amorphous HfO2 film surface with an areal OH density of 6.7/nm², reaction O-[C3H9Si]* + HfCpCl3 → O-Hf(C5H5)Cl2* + [C3H9Si]Cl (HfCpCl3 = trichloro(cyclopentadienyl)hafnium) at a full inhibitor layer of (dimethylamino)trimethylsilane (bound by SiMe3(NMe2) + H* → SiC3H9* + C2H7N; 2.5 per nm²), less one molecule per cell,, 10 Pa gas pressure, 1.19 nm² cell by transition-state theory on ωB97M-V//r2SCAN+rVV10 (remark: not checked against measurements; one patch of a glass that a learned potential made; with estimated vibrations) → log10 of the forward rate constant from the adsorbed state (s⁻¹) at 250 °C -10.1
clean tungsten (110) surface, reaction Ru(tmm)(CO)3 → Ru(tmm)(CO)3* (between the inhibitors; Ru(tmm)(CO)3 = tricarbonyl(trimethylenemethane)ruthenium) at a full inhibitor layer of butanal (bound by butanal → C4H7O* + ½ H2; 4.0 per nm²), less one molecule per cell,, 10 Pa gas pressure, 1.48 nm² cell by transition-state theory on rev-vdW-DF2//r2SCAN+rVV10 (remark: not checked against measurements; from a constrained structure, not a true saddle; the inhibitors move aside, over an unknown barrier; the top may be a constrained point on the way into the layer; with estimated vibrations) → log10 of the forward rate constant from the adsorbed state (s⁻¹) at 250 °C 0.7